formula & case & theory & net spin on all the Co atoms [electrons] & net spin on all the Si atoms [electrons] & net spin on all the Zn atoms [electrons] \\
\hline
silicon & cobalt–zinc complex (Co$_\text{i}$–Zn$_\text{Si}$), charge -1, spin 1, about C3v symmetry & r2SCAN on HSE06 geometries & 1.59 & 0.33 & 0.08 \\